{"formula": "AlGa2N2P", "sg": "P3m1, trigonal", "case": "N-site C (CN) (site 4 of 4), on 1 of 12 sublattice sites", "xc": "GGA-PBE", "energy of substitution [eV]": 0.81}
{"formula": "IO2SbTh2", "sg": "P4mm, tetragonal", "case": "I-site Cl (ClI), on 1 of 4 sublattice sites", "xc": "PET-MAD-S 1.6 (machine-learned potential)", "energy of substitution [eV]": -1.04}
{"formula": "AsCu3Se4", "sg": "I-42m, tetragonal", "case": "Cu-site Zn (ZnCu) (site 1 of 2), on 1 of 12 sublattice sites", "xc": "MACE-MPA-0 (machine-learned potential)", "energy of substitution [eV]": -0.73}
{"formula": "Hf2SSeTe2", "sg": "P3m1, trigonal", "case": "Hf-site La (LaHf) (site 2 of 4), on 1 of 12 sublattice sites", "xc": "GGA-PBE", "remark": "doubtful: it includes the strain energy of another functional's geometry", "energy of substitution [eV]": 0.34}
{"formula": "Pt3Si4Ti", "sg": "Pm, monoclinic", "case": "Si-site Ge (GeSi) (site 2 of 4), on 1 of 16 sublattice sites", "xc": "r²SCAN+SOC", "remark": "doubtful: it includes the strain energy of another functional's geometry", "energy of substitution [eV]": 0.29}
{"formula": "Si4TaTi", "sg": "F222, orthorhombic", "case": "Ti-site Mo (MoTi), on 1 of 6 sublattice sites", "xc": "revPBE", "remark": "doubtful: it includes the strain energy of another functional's geometry", "energy of substitution [eV]": 0.74}
{"formula": "O4SiZn2 phase II", "case": "Zn-site Ga (GaZn), on 1 of 8 sublattice sites", "xc": "SevenNet-0 (machine-learned potential)", "energy of substitution [eV]": 0.42}
{"formula": "GeO4Ti", "sg": "Pnc2, orthorhombic", "case": "Ti-site Bi (BiTi), on 1 of 4 sublattice sites", "xc": "r²SCAN", "remark": "doubtful: it includes the strain energy of another functional's geometry", "energy of substitution [eV]": 8.14}
{"formula": "NaCl-type SeSr", "case": "Se-site Cl (ClSe), on 1 of 16 sublattice sites", "xc": "GGA-PBE", "remark": "doubtful: it includes the strain energy of another functional's geometry", "energy of substitution [eV]": 0.61}
{"formula": "CaGaN", "sg": "P4/nmm, tetragonal", "case": "N-site O (ON), on 1 of 8 sublattice sites", "xc": "GGA-PBEsol", "energy of substitution [eV]": -3.47}
{"formula": "Ge3N4", "sg": "I-43d, cubic", "case": "Ge-site Bi (BiGe), on 1 of 12 sublattice sites", "xc": "PET-OMat-S (machine-learned potential)", "energy of substitution [eV]": 3.83}
{"formula": "antiperovskite CMgNi3", "case": "C-site B (BC), on 1 of 8 sublattice sites", "xc": "GGA-PBEsol", "energy of substitution [eV]": -0.44}
{"formula": "rock-salt TiN", "sg": "Fm-3m", "case": "In substituting for Ti, 1 in 16", "xc": "GGA-PBE", "energy of substitution [eV]": 5.98}
{"formula": "ScN", "sg": "I4/mmm", "case": "Si substituting for N, under -3% of biaxial strain in the (001) plane, 1 in 16", "xc": "MACE-MPA-0 (machine-learned potential)", "energy of substitution [eV]": 7.25}
{"formula": "SnSSe", "sg": "P2/m", "case": "P substituting for Se, 1 in 8", "xc": "r²SCAN+D3(BJ)", "energy of substitution [eV]": 2.05}
{"formula": "Al5N6Sc", "sg": "R3, rhombohedral", "case": "N-site C (CN) (site 4 of 4), on 1 of 12 sublattice sites", "xc": "r²SCAN", "remark": "doubtful: it includes the strain energy of another functional's geometry", "energy of substitution [eV]": 4.51}
{"formula": "HfMo3WZr", "sg": "R3m, rhombohedral", "case": "Mo-site Re (ReMo), on 1 of 12 sublattice sites", "xc": "r²SCAN", "remark": "doubtful: it includes the strain energy of another functional's geometry", "energy of substitution [eV]": -0.60}
{"formula": "CoPtSi2", "sg": "Pmc2_1, orthorhombic", "case": "Co-site Fe (FeCo), on 1 of 8 sublattice sites", "xc": "r²SCAN", "remark": "doubtful: it includes the strain energy of another functional's geometry", "energy of substitution [eV]": 0.61}
{"formula": "GaInSe2", "sg": "P-6m2, hexagonal", "case": "Ga-site Cd (CdGa), on 1 of 8 sublattice sites", "xc": "PBE+rVV10L", "remark": "doubtful: it includes the strain energy of another functional's geometry", "energy of substitution [eV]": 0.75}
{"formula": "MgO", "sg": "I4/mmm, tetragonal", "case": "O-site N (NO), +0.8% (001) epitaxial strain, dopant fraction 1/27", "xc": "MACE-MPA-0+D3(BJ) (machine-learned potential)", "energy of substitution [eV]": 5.01}
{"formula": "Al5Ti3", "sg": "Pmmm, orthorhombic", "case": "Al-site Pb (PbAl) (site 1 of 4), on 1 of 20 sublattice sites", "xc": "GGA-PBE", "remark": "doubtful: it includes the strain energy of another functional's geometry", "energy of substitution [eV]": 1.51}
{"formula": "gamma-N4Si3", "case": "Si-site Al (AlSi) (6-fold site), on 1 of 12 sublattice sites", "xc": "MACE-MPA-0 (machine-learned potential)", "energy of substitution [eV]": -0.40}
{"formula": "GeO8Si3", "sg": "P-4, tetragonal", "case": "Si-site Sb (SbSi) (site 2 of 2), on 1 of 6 sublattice sites", "xc": "r²SCAN", "remark": "doubtful: it includes the strain energy of another functional's geometry", "energy of substitution [eV]": 6.87}
{"formula": "Al4As2PSb", "sg": "Pmm2, orthorhombic", "case": "P-site Si (SiP), on 1 of 4 sublattice sites", "xc": "GGA-PBE", "remark": "doubtful: it includes the strain energy of another functional's geometry", "energy of substitution [eV]": 2.10}
{"formula": "MoS2TaTe2", "sg": "P-6m2, hexagonal", "case": "Ta-site Sb (SbTa), on 1 of 4 sublattice sites", "xc": "PBE+D3(BJ)", "energy of substitution [eV]": 1.67}
{"formula": "C2NbTa", "sg": "R-3m, rhombohedral", "case": "Nb-site Mo (MoNb), on 1 of 7 sublattice sites", "xc": "GGA-PBE", "energy of substitution [eV]": 1.40}
{"formula": "Li6NaSc", "sg": "R-3m, rhombohedral", "case": "Li-site Ga (GaLi) (next to 4 Li, 1 Na and 3 Sc), on 1 of 24 sublattice sites", "xc": "DFT-LDA", "energy of substitution [eV]": -1.78}
{"formula": "Nb2WMoSe8", "sg": "Pmm2", "case": "Cl substituting for Se (site 2 of 4), 1 in 16", "xc": "r²SCAN+rVV10", "energy of substitution [eV]": -1.25}
{"formula": "β-GaSe", "sg": "P6_3/mmc, hexagonal", "case": "Ga-site C (CGa), on 1 of 16 sublattice sites", "xc": "optB88-vdW", "remark": "doubtful: it includes the strain energy of another functional's geometry", "energy of substitution [eV]": 4.93}
{"formula": "Ba3N", "sg": "P6_3/mcm, hexagonal", "case": "Ba-site Sr (SrBa), on 1 of 18 sublattice sites", "xc": "AM05", "remark": "doubtful: it includes the strain energy of another functional's geometry", "energy of substitution [eV]": 0.02}
{"formula": "Al10MoW", "sg": "P312, trigonal", "case": "Al-site Cd (CdAl) (site 2 of 5), on 1 of 30 sublattice sites", "xc": "SevenNet-0 (machine-learned potential)", "energy of substitution [eV]": 1.09}
{"formula": "TaTi3Si4", "sg": "Pmmm", "case": "Mg substituting for Ti (site 1 of 3), 1 in 12", "xc": "r²SCAN", "remark": "doubtful: it includes the strain energy of another functional's geometry", "energy of substitution [eV]": 1.80}